- ordered Ga0.5Al0.5Sb (P-4m2), Rh-for-Ga substitution (Rh_Ga), an ordered alloy, with the pure elements as reservoirs: HSE (remark: a lower state may be missing; a hybrid suits this metal reservoir poorly; not checked against measurements) formation energy with Fermi level in mid gap 1.42 eV, most stable charge with Fermi level in mid gap 0.00 e, formation energy with Fermi level at valence band top (charge +1) 1.20 eV, formation energy with Fermi level at valence band top (charge 0) 1.42 eV
- zinc blende CdS (F-43m), Ba-for-Cd substitution (Ba_Cd), with the pure elements as reservoirs: HSE (remark: not checked against measurements) formation energy with Fermi level in mid gap -1.92 eV, most stable charge with Fermi level in mid gap 0.00 e, formation energy with Fermi level at valence band top (charge +2) -2.05 eV, formation energy with Fermi level at valence band top (charge 0) -1.92 eV
- ordered Mg0.25Zn0.75Se (P-43m), Cd-for-Zn substitution (Cd_Zn), an ordered alloy, with the pure elements as reservoirs: HSE (remark: not checked against measurements) formation energy with Fermi level in mid gap 0.34 eV, most stable charge with Fermi level in mid gap 0.00 e, formation energy with Fermi level at valence band top (charge 0) 0.34 eV
- ordered PbZr0.5Ti0.5O3 (R3m), Ga-for-Pb substitution (Ga_Pb), on the 3a site with 9 O neighbours at a mean 2.77 Å, with the pure elements as reservoirs: HSE (remark: not checked against measurements) formation energy with Fermi level in mid gap 0.08 eV
- YAl3N4 (Cm), Rh-for-Al substitution (Rh_Al), an ordered alloy, on the 2a site with 4 N neighbours at a mean 1.95 Å, with the pure elements as reservoirs: r2SCAN with HSE06 band edges (remark: not checked against measurements) formation energy with Fermi level in mid gap 5.40 eV, most stable charge with Fermi level in mid gap 0.00 e
- trigonal LiNbO3, Cd-for-Nb substitution (Cd_Nb), with the pure elements as reservoirs: r2SCAN with HSE06 band edges (remark: not checked against measurements) formation energy with Fermi level in mid gap 8.64 eV, most stable charge with Fermi level in mid gap -3 e
- ZnSe, Gd-for-Zn substitution (Gd_Zn), with the pure elements as reservoirs: rev-vdW-DF2 with HSE06 band edges (remark: the guest's 4f shell is frozen; not checked against measurements) formation energy with Fermi level in mid gap -1.39 eV, most stable charge with Fermi level in mid gap 1 e
- ordered In0.25Al0.75As (P-43m), B-for-Al substitution (B_Al), an ordered alloy, with the pure elements as reservoirs: HSE (remark: not checked against measurements) formation energy with Fermi level in mid gap 2.37 eV, most stable charge with Fermi level in mid gap 0.00 e, formation energy with Fermi level at valence band top (charge 0) 2.37 eV
- GaP, Mn-for-Ga substitution (Mn_Ga), with the pure elements as reservoirs: rev-vdW-DF2 with HSE06 band edges (remark: not checked against measurements) formation energy with Fermi level in mid gap 0.95 eV, most stable charge with Fermi level in mid gap -1 e
- MgZnO2 (Pmc21), Au on Mg's site, an ordered alloy, with the pure elements as reservoirs: rev-vdW-DF2 with HSE06 band edges (remark: not checked against measurements) formation energy with Fermi level in mid gap 7.41 eV, most stable charge with Fermi level in mid gap 0.00 e
- ordered Mg0.125Zn0.875Se (F-43m), Au-for-Zn substitution (Au_Zn), an ordered alloy, on the 4b site with 4 Se neighbours at a mean 2.47 Å, with the pure elements as reservoirs: HSE (remark: not checked against measurements) formation energy with Fermi level in mid gap 2.41 eV, most stable charge with Fermi level in mid gap -1 e, formation energy with Fermi level at valence band top (charge +1) 2.64 eV, formation energy with Fermi level at valence band top (charge 0) 2.79 eV, formation energy with Fermi level at valence band top (charge -1) 3.66 eV
- cubic SrTiO3 (Pm-3m), interstitial Ag (Ag_i), with the pure elements as reservoirs: HSE (remark: a lower state may be missing; not checked against measurements) formation energy with Fermi level in mid gap 4.87 eV, most stable charge with Fermi level in mid gap 1 e, formation energy with Fermi level at valence band top (charge +3) 0.30 eV, formation energy with Fermi level at valence band top (charge +2) 1.57 eV, formation energy with Fermi level at valence band top (charge +1) 3.20 eV
- α-NbO2 (I41/a), P on O's site, on the 16f site with 3 Nb neighbours at a mean 2.04 Å, with the pure elements as reservoirs: r2SCAN with HSE06 band edges (remark: a lower state may be missing; not checked against measurements) formation energy with Fermi level in mid gap 6.12 eV, most stable charge with Fermi level in mid gap 1 e
- ordered GeSe0.25S0.75 (P-1), Ta-for-Ge substitution (Ta_Ge), an ordered alloy, on the 2i site with 3 S neighbours at a mean 2.44 Å, with the pure elements as reservoirs: HSE (remark: a hybrid suits this metal reservoir poorly; not checked against measurements) formation energy with Fermi level in mid gap 0.43 eV, most stable charge with Fermi level in mid gap 0.00 e, formation energy with Fermi level at valence band top (charge +3) -0.78 eV, formation energy with Fermi level at valence band top (charge +2) -0.68 eV, formation energy with Fermi level at valence band top (charge +1) -0.31 eV, formation energy with Fermi level at valence band top (charge 0) 0.43 eV
- YAG (Y3Al5O12) (Ia-3d), Cr-for-Al substitution (Cr_Al), on the 16a site with 6 O neighbours at a mean 1.92 Å, with the pure elements as reservoirs: rev-vdW-DF2 with HSE06 band edges (remark: not checked against measurements) formation energy with Fermi level in mid gap 2.81 eV, most stable charge with Fermi level in mid gap 0.00 e
- ordered Ga0.875Al0.125As (F-43m), S-for-As substitution (S_As), an ordered alloy, on the 16e site with 1 Al + 3 Ga neighbours at a mean 2.45 Å, with the pure elements as reservoirs: r2SCAN with HSE06 band edges (remark: not checked against measurements) formation energy with Fermi level in mid gap -0.24 eV, most stable charge with Fermi level in mid gap 1 e
- orthorhombic Sb2Se3 (Pnma), As on Se's site, on the 4c site with 5 Sb neighbours at a mean 3.00 Å, with the pure elements as reservoirs: HSE (remark: not checked against measurements) formation energy with Fermi level in mid gap 0.99 eV, most stable charge with Fermi level in mid gap -1 e, formation energy with Fermi level at valence band top (charge -1) 1.71 eV
- tetragonal perovskite PbTiO3, Sc-for-Ti substitution (Sc_Ti), with the pure elements as reservoirs: rev-vdW-DF2 with HSE06 band edges (remark: not checked against measurements) formation energy with Fermi level in mid gap -0.17 eV, most stable charge with Fermi level in mid gap -1 e
- ordered In0.125Al0.875N (Cm), Au-for-In substitution (Au_In), an ordered alloy, with the pure elements as reservoirs: rev-vdW-DF2 with HSE06 band edges (remark: not checked against measurements) formation energy with Fermi level in mid gap 4.38 eV, most stable charge with Fermi level in mid gap -1 e
- BiSbTe3 (P2/m), Ga on Bi's site, an ordered alloy, with the pure elements as reservoirs: HSE (remark: an unsure finite-size correction; not checked against measurements) formation energy with Fermi level in mid gap 0.14 eV, most stable charge with Fermi level in mid gap 0.00 e, formation energy with Fermi level at valence band top (charge 0) 0.14 eV
- c-BAs, Te-for-As substitution (Te_As), with the pure elements as reservoirs: HSE (remark: not checked against measurements) formation energy with Fermi level in mid gap 2.18 eV, most stable charge with Fermi level in mid gap 1 e, formation energy with Fermi level at valence band top (charge +1) 1.27 eV
- MgAl2O4 spinel (Fd-3m), Ru-for-Al substitution (Ru_Al), with the pure elements as reservoirs: rev-vdW-DF2 with HSE06 band edges (remark: not checked against measurements) formation energy with Fermi level in mid gap 6.72 eV, most stable charge with Fermi level in mid gap 0.00 e
- zinc blende ZnS, Mo-for-Zn substitution (Mo_Zn), with the pure elements as reservoirs: r2SCAN with HSE06 band edges (remark: not checked against measurements) formation energy with Fermi level in mid gap 3.05 eV, most stable charge with Fermi level in mid gap 1 e
- HfZrO4 (Cmmm), Li on Zr's site, with the pure elements as reservoirs: rev-vdW-DF2 with HSE06 band edges (remark: not checked against measurements) formation energy with Fermi level in mid gap 6.12 eV, most stable charge with Fermi level in mid gap -3 e
- ZrSiO4 (I41/amd), interstitial As (As_i), with the pure elements as reservoirs: rev-vdW-DF2 with HSE06 band edges (remark: a lower state may be missing; an unsure finite-size correction; the guest may have taken a host atom's site; not checked against measurements) formation energy with Fermi level in mid gap 6.69 eV, most stable charge with Fermi level in mid gap 3 e
- monoclinic As2Te3, interstitial Si (Si_i), with the pure elements as reservoirs: rev-vdW-DF2 with HSE06 band edges (remark: a lower state may be missing; the guest may have taken a host atom's site; not checked against measurements) formation energy with Fermi level in mid gap 0.56 eV
- ordered AlSb0.125As0.875 (F-43m), S-for-Sb substitution (S_Sb), an ordered alloy, with the pure elements as reservoirs: HSE (remark: not checked against measurements) formation energy with Fermi level in mid gap -1.60 eV, most stable charge with Fermi level in mid gap 1 e, formation energy with Fermi level at valence band top (charge +1) -2.43 eV
- cubic La2O3 (Ia-3), Pb on La's site, on the 8a site with 6 O neighbours at a mean 2.45 Å, with the pure elements as reservoirs: rev-vdW-DF2 with HSE06 band edges (remark: not checked against measurements) formation energy with Fermi level in mid gap 6.06 eV, most stable charge with Fermi level in mid gap -1 e
- ordered Ga0.25Al0.75P (P-43m), K-for-Ga substitution (K_Ga), an ordered alloy, with the pure elements as reservoirs: r2SCAN with HSE06 band edges + a polaron self-interaction correction (remark: not converged with the cell's size; not checked against measurements) formation energy with Fermi level in mid gap 4.05 eV, most stable charge with Fermi level in mid gap -1 e
- Mg3CdTe4 (P-43m), Hf on Mg's site, an ordered alloy, with the pure elements as reservoirs: r2SCAN+rVV10 with HSE06 band edges (remark: not checked against measurements) formation energy with Fermi level in mid gap 1.87 eV, most stable charge with Fermi level in mid gap 2 e
- wurtzite CdSe (P63mc), interstitial Fe, with the pure elements as reservoirs: HSE (remark: a lower state may be missing; a hybrid suits this metal reservoir poorly; not checked against measurements) formation energy with Fermi level in mid gap 0.59 eV, most stable charge with Fermi level in mid gap 2 e, formation energy with Fermi level at valence band top (charge +2) -0.99 eV, formation energy with Fermi level at valence band top (charge +1) 0.21 eV
- MgZnSe2 (P-4m2), interstitial B, an ordered alloy, with the pure elements as reservoirs: r2SCAN+rVV10 with HSE06 band edges (remark: a lower state may be missing; not checked against measurements) formation energy with Fermi level in mid gap 3.73 eV, most stable charge with Fermi level in mid gap 1 e